We ran r2SCAN+rVV10 with HSE06 band edges on Fm-3m MgSe(100) on R-3m CdCN2(01-12) and found that its valence offset (film less substrate) is 1.19 eV and its conduction offset (film less substrate) is 0.13 eV.

When Ga dopant on the interfacial In site of the TiN(001)/InP(001) contact (0.72 × 10¹⁴ atoms per square centimeter) is calculated with r2SCAN (remark: the Fermi level reaches a band edge; an idealized interface; this method failed its lab check on Si and Ge), the shift of the electron barrier (doped less clean) is 0.01 eV.

When CuZn(110) bonded to La$_2$SiO$_5$($\bar{1}$01) is calculated with r2SCAN+rVV10 (remark: this method failed a lab check: a work of adhesion's change between two substrates), the work of separation is 0.91 J/m², the work of adhesion (at most twice the metal's surface energy) is 0.91 J/m² and the contact angle is 116 degrees.

We ran r2SCAN on ScRh on SiGe(110) and found that its interface energy is 0.35 J/m².

When Pt(001) on TiO2(101) (anatase structure) is calculated with r2SCAN+rVV10 with HSE06 band edges, the electron barrier is 0.59 eV. In the lab, Pt on TiO2 shows a Schottky barrier for electrons of 0.7 eV (film, nanostructure, Pt/TiO2 nanodiode in reaction gas, current-voltage).

When monoclinic Ta$_2$O$_5$(100) deposited on cubic AlAs(110) is calculated with r2SCAN+rVV10 with HSE06 band edges, the valence offset (film less substrate) is -3.50 eV and the conduction offset (film less substrate) is -0.79 eV.

We ran r2SCAN+rVV10 with HSE06 band edges on Fd-3m Ti2C(100) on Fm-3m GeTe(100) (remark: this method failed a lab check: a barrier's change between two metals on one substrate) and found that its electron barrier is 0.28 eV and its hole barrier is 0.00 eV.

We ran r2SCAN+rVV10 with HSE06 band edges on hexagonal MoS$_2$(0001) deposited on SiO$_2$(101) [P4$_1$2$_1$2] and found that its valence offset (film less substrate) is 3.66 eV and its conduction offset (film less substrate) is -2.45 eV.

When I41/amd YSi2(001) on F-43m AlSb(100) is calculated with r2SCAN+rVV10, the shortest distance across is 2.51 Å and the interface dipole is -0.67 eV.

We ran HSE06 + SOC on the Ga$_{0.1875}$In$_{0.8125}$P/InP heterojunction, coherently strained to (110)-oriented InP and found that its electron barrier from the first layer into the second is 0.024 eV, its hole barrier from the first layer into the second is 0.051 eV, its theoretical first layer's gap is 1.310 eV and its theoretical second layer's gap is 1.384 eV.

We ran r2SCAN+rVV10 with HSE06 band edges on Bi(0001) on Sn-ended CaSnO3(010) (orthorhombic perovskite structure) and found that its electron barrier is 1.53 eV.

When trigonal Mg(OH)$_2$(0001) deposited on fcc Ni(111) is calculated with r2SCAN+rVV10 (remark: an idealized interface; this method failed its lab check), the inverse interface capacitance with relaxed ions is -1.3 m²/F and the added equivalent oxide thickness with relaxed ions is -0.5 Å.

When a Sc$_5$Si$_3$/Si(100) stack, with P segregation is calculated with r2SCAN with HSE06 band edges (remark: this method failed its lab check), the electron barrier is 0.17 eV and the hole barrier is 0.95 eV.

We ran r2SCAN+rVV10 with HSE06 band edges on mullite-type Bi$_2$Al$_4$O$_9$(001) covered by bcc K(110) (remark: this method failed a lab check: a barrier's change between two metals on one substrate) and found that its electron barrier is 1.41 eV and its hole barrier is 2.45 eV.

We ran r2SCAN with HSE06 band edges on a Pt$_2$Sn$_3$/AlGaN$_2$(0001) stack (remark: this method failed its lab check) and found that its electron barrier is 1.24 eV and its hole barrier is 2.95 eV.

When rhombohedral YOF(0001) deposited on cubic RuAl(111) is calculated with r2SCAN+rVV10 (remark: this method missed its lab check), the electronic permittivity of the film along the normal is 3.11.

We ran HSE06 on substitutional B on the Si site at the ScSi(010)/Si(001) interface (1.69 × 10¹⁴ atoms per square centimeter) (remark: another sort of site lies lower; a nearly equal site gives another shift; the reference site may not be converged; a lone dopant may differ; an idealized interface; the same calculation in r2SCAN failed its lab check) and found that its segregation energy (from the interior of Si) is -1.20 eV, its segregation energy (from the interior of ScSi) is -1.42 eV and its partition energy (inside ScSi less inside Si) is 0.22 eV.

We ran r2SCAN on a Be/BeTe(001) stack and found that its interface energy is 1.71 J/m².

We ran r2SCAN on ZrMo2 on ZnO(0001) and found that its interface energy is -3.77 J/m².

We ran r2SCAN+rVV10 with HSE06 band edges on P-3m1 Er2O2Se(0001) on R-3 MgPdF6(0001) (remark: 4f levels left out) and found that its valence offset (film less substrate) is 1.85 eV and its conduction offset (film less substrate) is 0.59 eV.

When delafossite PtCoO$_2$(11$\bar{2}$0) deposited on zircon-type ZrSiO$_4$(110) is calculated with r2SCAN+rVV10, the shortest distance across is 1.89 Å and the interface dipole is 0.06 eV.

We ran r2SCAN+rVV10 on pyrochlore Bi$_2$Ru$_2$O$_7$(110) deposited on tetragonal AlInP$_2$(100) [zincblende (110)] and found that its shortest distance across is 1.65 Å and its interface dipole is -1.40 eV.

We ran r2SCAN on NbIr on AlGaN2(0001) and found that its interface energy is 1.17 J/m².

When Cmce Ba5Sb4(100) on I-4 ZnIn2Te4(100) is calculated with r2SCAN+rVV10, the work of separation is 0.84 J/m², the shortest distance across is 2.63 Å and the interface dipole is -0.58 eV.